Calculated properties

When AlH(CH3)I adsorbed on Al-terminated γ-TiAl(110) is calculated with rev-vdW-DF2 (remark: this method missed its lab check on binding energies; some starts fell apart, so it may be short-lived), the harmonic Gibbs free energy of adsorption at 10 Pa and 200 °C is -0.52 eV, the harmonic Gibbs free energy of adsorption at 10 Pa and 300 °C is -0.24 eV and the harmonic Gibbs free energy of adsorption at 10 Pa and 400 °C is 0.03 eV. When C2H6 adsorbed on Si/Ti-terminated C54-TiSi2(131) (axes a < b < c) is calculated with r²SCAN+rVV10//rev-vdW-DF2 (remark: the same calculation in rev-vdW-DF2 missed its lab check on binding energies), the harmonic Gibbs free energy of adsorption at 10 Pa and 200 °C is 0.41 eV, the harmonic Gibbs free energy of adsorption at 10 Pa and 300 °C is 0.62 eV and the harmonic Gibbs free energy of adsorption at 10 Pa and 400 °C is 0.83 eV.